At the RPBE//rev-vdW-DF2 level, the reaction RhO(cod)* → RhO* + cod* on Rh(211) (cod: 1,5-cyclooctadiene) (remark: this method puts whole depositions too far uphill) shows a surface reaction energy ΔE, each adsorbate in its own cell of -0.40 eV.

At the r2SCAN+rVV10 level, HfCl4 adsorbed on a freestanding graphene sheet (coverage 0.77 per nm², intact) shows a distortion energy of the surface on adsorption of 0.00 eV, an adsorbate contribution to the deformation energy of 0.00 eV, an interaction energy of the strained adsorbate and surface in the distortion/interaction analysis of -0.43 eV, a nonlocal correlation contribution to the adsorption energy (dispersion) of -0.29 eV, a zero-point energy change upon adsorption (ΔZPE) of 0.01 eV and a highest normal-mode wavenumber of the adsorbate in the harmonic approximation of 397 cm-1.

At the harmonic transition-state theory on optB88-vdW//rev-vdW-DF2 level, SiH4(a) → SiH3(a) + H(a) on the Ru(0001) surface with a preadsorbed silicon density of 11.8 atoms/nm² (1.02 nm² cell) (remark: the same calculation in rev-vdW-DF2 missed its lab check on clean surfaces' barriers; the surface itself rearranges; the layer rearranges into a lower form than its reference; the layer has a lower arrangement that the search missed) shows a lg(k_rev/s⁻¹) at 300 °C, site-normalised, unit coverages of -1.5.

At the HSE06 level, a La_{Hf}-Va_{O} pair in m-hafnium oxide (on the O site with 3 Hf neighbours at a mean 2.08 Å, net spin 1 μB at charge +2 and 0 μB at charge +1) shows a mass-weighted lattice relaxation ΔQ between the +2 and +1 charge states of 3.50 amu^½ Å and a largest atomic displacement between the +2 and +1 charge states of 0.29 Å.

At the a collision-limit estimate on ωB97M(2)//PBE0-D3(BJ) level, the gas-phase reaction Fe(CO)4(OH2) → Fe(CO)4 + H2O (remark: not checked against measurements; far from the other functionals; a ground state's spin is unsure) shows an upper limit of log10 k∞ (k∞ in s⁻¹) at 200 °C of 6.3, an upper limit of log10 k∞ (k∞ in s⁻¹) at 300 °C of 8.3 and an upper limit of log10 k∞ (k∞ in s⁻¹) at 400 °C of 9.7.

At the DD-RSH-CAM level, Mg_{B} in c-boron phosphide (remark: this method missed its lab check on levels) shows a no-phonon line energy for electron trapping by the defect in charge state 0 of 1.32 eV, a dFC (electron capture, initial charge state 0) of 0.15 eV, a mean energy of the phonons coupled to electron capture by a center of charge 0 of 78 meV, a lower-bound Huang-Rhys factor for capture of an electron by the defect with charge 0 of 1.9, a classical energy barrier to non-radiative electron capture by the defect in charge state 0 of 2.30 eV and an emission maximum assuming radiative electron capture by a center of charge 0 of 1.17 eV.

At the B2GP-PLYP-D3(BJ)//ωB97X-D3(BJ) level, AlCl2(NiPr2) → AlCl2 + NiPr2 (gas phase) (remark: not checked against measurements) shows a bond dissociation energy at 0 K of 3.97 eV.

At the r2SCAN-D4//ωB97X-D3(BJ) level, the gas-phase dissociative ionization e⁻ + Sn(nBu)Cl3 → Sn(nBu)Cl2⁺ + Cl + 2 e⁻ (remark: not checked against measurements) shows a thermodynamic threshold (T = 0 K) of 11.03 eV.

According to r2SCAN, an N dangling bond (backed by two Si) with added H near the interface of SiO2 on Si3N4 (4.4 Å into the amorphous Si3N4 from interface 1) (remark: one site in one model; a lower structure may be missing; not checked against measurements) has a passivation reaction energy at the midgap Fermi level of amorphous Si3N4, chemical potential set by H2 molecules (negative if exothermic) of -1.40 eV.

At the HISS level, the O-site N dopant in amorphous InGaZnO (In/Ga/Zn = 1/4/1) (at an O site originally bonded to Ga at 1.81 Å, Ga at 1.91 Å, In at 2.12 Å) (remark: a learned potential made the glass; not checked against measurements, and a related check on crystals missed; one site in one model) shows a reaction energy for filling the oxygen vacancy with ½N2 (charge state 0 → -1, Fermi level at the CBM, negative if favorable) of -1.29 eV and a reaction energy for filling the oxygen vacancy with ½N2 (charge state +2 → -1, Fermi level at the CBM, negative if favorable) of -0.97 eV.

At the r2SCAN+rVV10 level, wurtzite-structure GaN with 16.7% of its cation sites occupied by Y ((0001) film at +3% biaxial strain, one quasi-random Ga40Y8N48 cell, uniform polarization reversal through the layered hexagonal structure) shows an average volume per cation in the transition-state structure of 23.92 Å3, a (c/a)_TS of 1.427 and a calculated band gap Eg (at the transition state) of 1.68 eV.

At the r2SCAN on HSE06 geometries level, a Va_{Hf}-H_{i} pair in HfSiO4 (hafnium silicate) (space group I41/amd) (charge 0, spin 1/2, about C1 symmetry, nucleus: Si with 4 O at 1.60 to 1.70 Å, 1.7 Å from the atom with the most spin) (remark: this charge is never the stable one; the isotropic part lacks core polarization) shows an isotropic HFCC of ²⁹Si of 33.8 MHz and a ²⁹Si anisotropic HFCC A_aniso (A∥ = A_iso + 2A_aniso) of -0.87 MHz.

At the LAK on r2SCAN geometries level, an O atom (bonded to 2 In and 1 Ga; 3.53 Å from the defect) at an O vacancy (charge 0; the missing O was bonded to 4 In; nearest metals In at 1.9 Å, In at 2.1 Å, In at 2.2 Å, Ga at 3.3 Å and In at 3.6 Å) in a-InGaO (In:Ga = 1:2) (remark: such values missed their lab check; a learned potential made the glass) shows a ¹⁷O QCC (C_Q) of 5.48 MHz.

At the r2SCAN+rVV10 level, WF6 adsorbed on TiN(111), with a full layer of O in the places of the next N (coverage 1.08 per nm², intact) (remark: not checked against measurements; an idealized termination) shows an adsorbate binding energy Eb (more negative = stronger binding) of -0.34 eV.

At the optB86b-vdW on r2SCAN geometries level, Mo solute in Ta2C (tantalum hemicarbide) (space group P-3m1) (rich limits set by the pure elements or spontaneous vacancies, ignoring other compounds) (remark: the same calculation in r2SCAN missed its lab check) shows an equilibrium activation energy for diffusion by the Ta vacancy mechanism, relative to its most stable site (Ta-rich limit) of 8.53 eV and a Q (V_Ta mechanism, equilibrium, C-rich, from the most stable site) of 7.54 eV.

According to PBEsol, BaRu4Sb12 (space group Im-3) (r2SCAN structure) has a ballistic conductance per unit area across the (001) plane of 0.133 ×10¹⁵ S/m², a ballistic conductance per unit area across the (110) plane of 0.139 ×10¹⁵ S/m² and a ballistic conductance per unit area across the (111) plane of 0.142 ×10¹⁵ S/m².

At the DD-PBE0 level, H interstitial in amorphous In-Ga-Zn-O (In:Ga:Zn = 10:1:1) (177-atom sample no. 7, Fermi level at the conduction band minimum, against ½H2) (remark: a learned potential made the glass; the activation energy is too high, to judge by measurements) shows a formation plus migration energy for long-range diffusion, from the lowest-energy site, charge state +1 of 0.16 eV.

At the HSE06-D3(BJ)//r2SCAN+rVV10 level, the reaction SiHCl* → Si* + HCl(g) (elimination from an adsorbed fragment; the group's Cl leaves with one of its own H atoms) bridging the two atoms of one dimer (Si and Si) on (001)-(2×1) surface of Si, clean away from the reaction site (2.36 nm² cell) (remark: not checked against measurements; the path was followed in a higher electronic state; the products lie above the transition state; the saddle covers only part of the step) shows an overall barrier height, largest energy difference between any state and a later, higher one, counting desorption of 2.67 eV.

According to PBEsol, tetragonal (P42/nmc) Hf0.5Zr0.5O2 co-doped with La on 12.5% and Ge on 6.25% of the cation sites, with compensating vacancies on 3.12% of the O sites (stress-free, one quasi-random Hf13Zr13La4Ge2O62 cell) (remark: not checked against measurements; the tetragonal cell is distorted, and is tetragonal only on average) has a mean optical dielectric constant of 5.20.

At the CCSD(T)//ωB97X-D3(BJ) level, the gas-phase dissociative ionization e⁻ + BH2(NHMe) → BH(NHMe)⁺ + H + 2 e⁻ (remark: not checked against measurements) shows a thermodynamic threshold (T = 0 K) of 11.15 eV.

According to HSE06, Zn_{La} in A-lanthanum oxide (net spin 2 μB at charge +1 and 1 μB at charge 0) (remark: the same atoms are lower as another defect; such values missed their lab check) has a ħΩ (charge +1, +1/0 configuration coordinate) of 21 meV, a Franck–Condon relaxation energy in charge state 0 after a vertical transition from charge state +1 of 1.15 eV, a Huang–Rhys S of the final charge state 0 after a vertical transition at the geometry of charge state +1 of 40, a ħΩ (charge 0, +1/0 configuration coordinate) of 24 meV and a PL FWHM (0 K, electron capture, initial charge +1) of 0.46 eV.

According to binary-encounter-Bethe (BEB) theory on Hartree-Fock orbitals with an ωB97M-V threshold, gaseous IrF5 (name: iridium pentafluoride) (remark: not checked against measurements; its ionization threshold is unsure; Hartree-Fock's electronic state may differ from DFT's) has a total electron-impact ionization cross section Q_ion(15 eV) of 0.0485 Å², a total electron-impact ionization cross section Q_ion(20 eV) of 0.475 Å², a total electron-impact ionization cross section Q_ion(30 eV) of 2.90 Å², a total electron-impact ionization cross section Q_ion(50 eV) of 5.93 Å², a total electron-impact ionization cross section Q_ion(70 eV) of 7.35 Å² and a total electron-impact ionization cross section Q_ion(100 eV) of 8.16 Å².

According to r2SCAN+rVV10, the (112) surface of tetragonal (P42/nmc) ZrO2 (indexed on the primitive cell, with water at a chemical potential of -1.5 eV from a free molecule's energy at 0 K, lowest termination found) (remark: this method missed its lab check) has a surface energy of 1.53 J/m².

According to r2SCAN, Si segregant at the N-terminated Ru(0001)/TiN(111) coincidence interface (most stable site, one solute atom per 1.01 nm², matched at 16:13 surface cells, rotated by 13.9°, TiN strained by 0.3% and 0.3%) (remark: an idealized interface, with no sites tried inside the TiN) has a distance from the Si solute to the nearest N atom of 1.80 Å, a Bader charge of the Si solute of 1.01 e and a Voronoi volume VV of solute Si of 12.6 Å3.